DFT results

RuO4 adsorbed on Ru(10-15) precovered with 8.9 O per nm² (1.35 nm² cell) was studied in RPBE//rev-vdW-DF2 (remark: the same calculation in rev-vdW-DF2 missed its lab check on clean surfaces; the layer rearranges into a higher form than its reference, and a lower one may exist; it may split as it lands; the search may have missed a lower arrangement of the layer), where its coverage-induced change in adsorption energy from the clean surface (positive if weaker) equals 3.13 eV.
Within RPBE//rev-vdW-DF2, CH2OH(ads) on PhEt/Mo(110) (PhEt coverage 1.7 nm⁻²) (1.75 nm² cell, PhEt: ethylbenzene) (remark: the same calculation in rev-vdW-DF2 missed its lab check on clean surfaces; the search may have missed a lower arrangement of the layer; the clean surface's cell may differ in width) is found to have a coverage-induced change in adsorption energy from the clean surface (positive if weaker) of 0.32 eV.